Computed values

cubic MnPtCuGa (space group F4̄3m, #216) was studied in r2SCAN, where its electron occupation of the 4s subshell per gallium atom equals 1.3, its barycentre of the filled part of the Ga 4s band referenced to the Fermi energy equals -7.64 eV, its electron occupation of the 4p subshell per gallium atom equals 2.7 and its barycentre of the filled part of the Ga 4p band referenced to the Fermi energy equals -4.10 eV. Y2Pt4AlSi3 (space group P-4m2) was studied in r2SCAN, where its volume-normalised absorption cross-section of a small spherical particle in water over 400–700 nm equals 23 μm²/μm³ and its volume-normalised absorption cross-section of a small spherical particle in water over 700–1350 nm equals 7.1 μm²/μm³. Within r2SCAN+rVV10, KNaAg2Se2 (space group P-3m1) is found to have an E_above_hull of 23 meV atom⁻¹, a cohesive energy of the solid of 3.05 eV/atom and a mass per unit volume of 5.08 g/cm^3. tetragonal Zr₄RhPd (space group P4/mmm, #123) was studied in r2SCAN, where its bare Drude plasma energy equals 4.15 eV, its smallest principal value of unscreened ħω_p equals 3.43 eV, its lowest-energy plasmon equals 11.71 eV, its Q_LSP (−ε′/ε″) at 633 nm equals 0.10, its absorptance averaged over the solar spectrum in the opaque limit equals 39 % and its T_vis of a 10 nm film equals 18 %. tetragonal U₂Tc₃Si₅ (space group P4/mnc, #128) was studied in r2SCAN, where its Fermi-level density of states equals 0.69 per eV per atom. Within r2SCAN, tetragonal MgTiPt₂ (space group P4/mmm, #123) is found to have a Fermi-level density of states of 0.36 per eV per atom. Au6Sn2Bi (space group C2/c) was studied in r2SCAN, where its Drude plasma frequency equals 3.92 eV, its rms band velocity at the Fermi level equals 6.00 ×10⁵ m/s, its λ × ρ0 equals 20.6 ×10⁻¹⁶ Ω m², its lowest plasma frequency ωp equals 3.68 eV, its Drude plasma energy (maximum over directions) equals 4.27 eV and its figure of merit ρλ along the optimal transport axis equals 18.1 ×10⁻¹⁶ Ω m². Within r2SCAN+rVV10, Zr3TeBr7 (space group P3m1) is found to have a ΔEf of -1.51 eV/atom. Within r2SCAN, tetragonal Ca₂Ni₃PtSi₄ (space group P4̄m2, #115) is found to have a closest Ni–Si contact distance of 2.32 Å, a closest Pt–Si contact distance of 2.40 Å and a closest Ca–Ni contact distance of 3.04 Å. CrRhIr3 (space group Cm) was studied in r2SCAN, where its electron occupation of the 3d subshell per chromium atom equals 4.9, its barycentre of the filled part of the Cr 3d band referenced to the Fermi energy equals -2.27 eV, its electron occupation of the 4d subshell per rhodium atom equals 8.2, its barycentre of the filled part of the Rh 4d band referenced to the Fermi energy equals -3.36 eV, its electron occupation of the 5d subshell per iridium atom equals 7.8 and its barycentre of the filled part of the Ir 5d band referenced to the Fermi energy equals -3.68 eV. tetragonal BaIr₂In₂ (space group I4/mmm, #139) was studied in r2SCAN, where its electron occupation of the 5p subshell per indium atom equals 2.1 and its barycentre of the filled part of the In 5p band referenced to the Fermi energy equals -3.37 eV. Within r2SCAN+rVV10 shifted to the HSE06 gap, Fr2AgCl5 (space group I4mm) is found to have a refractive index extrapolated to infinite wavelength of 2.41, a high-frequency relative permittivity of 5.82, a 589 nm refractive index of 1.06, a long-wavelength Δn of 0.657, a birefringence Δn at 589 nm of 0.121 and a photon energy hν at the 1 per micron onset of direct absorption of 1.27 eV. Within r2SCAN, hexagonal Rb₃Al₂H₉ (space group P6₃/mmc, #194) is found to have an electron occupation of the 4p subshell per rubidium atom of 6.0, a VBM-referenced center of mass of the occupied Rb 4p partial DOS of -10.22 eV, an electron occupation of the 3p subshell per aluminum atom of 2.1, a VBM-referenced center of mass of the occupied Al 3p partial DOS of -2.66 eV, an electron occupation of the 1s subshell per hydrogen atom of 1.3 and a VBM-referenced center of mass of the occupied H 1s partial DOS of -1.91 eV. WRh5Pt2 (space group I4/mmm) was studied in r2SCAN, where its bulk modulus B equals 284 GPa. orthorhombic K₂AgBi (space group Cmcm, #63) was studied in r2SCAN+rVV10, where its shear modulus G equals 9.4 GPa, its Young modulus equals 24.2 GPa, its lateral contraction ratio ν equals 0.29, its mass per unit volume equals 4.72 g/cm^3, its B equals 18.9 GPa and its universal anisotropy equals 1.7. BaCa2Pd (space group Cmcm) was studied in r2SCAN, where its ΔEf equals -0.37 eV/atom.